Computed values

Compound	Symmetry	System	Method	Remark	Result
cubic MgO	Fm-3m	Sc at the Mg position, spin-polarized, total moment 0 μB at charge state +1 and 1 μB at charge state 0	DD-r²SCAN	such values missed their lab check	0 K emission peak width (FWHM) for capture of a VBM hole by the 0 charge state 0.77 eV
PH* → H* + P* on Co/Si-terminated CoSi2(110)	-	-	rev-vdW-DF2	-	breaking P-H bond distance at the TS 2.18 Å; absolute value of the transition-state imaginary frequency, frozen slab 439 cm⁻¹; Q_ads^TS (Bader, net) -0.56 e; ΔZPE‡ (forward) -0.07 eV